DFT results

Within DFT (r2SCAN), cubic K2SiF6 [Fm-3m] is found to have a bulk modulus of 25 GPa.

Within r2SCAN+rVV10, Rb9O2 [P21/m] is found to have a maximum ρλ over the transport axes of 193 ×10⁻¹⁶ Ω m² and a spin polarisation of the current of 17 %.